First-principles data

crystal & case & functional & remark & ΔH_298K for the reaction [eV] \\
\hline
the reaction Ru(Me-amd)2(CO)2(g) + 2 N2H4(g) → Ru(s) + 8 HCN(g) + 2 CO(g) + 9 H2(g) & Me-amd: N,N'-dimethylacetamidinate & ωB97M-V with measured sublimation enthalpies & this method missed its lab check & 10.04 \\
reaction MoF$_{5}$(g) + 5/2 CH$_{3}$CH$_{2}$OH(g) → Mo(s) + 5/2 CH$_{3}$CHO(g) + 5 HF(g) & - & CCSD(T) with measured sublimation enthalpies & - & 0.75 \\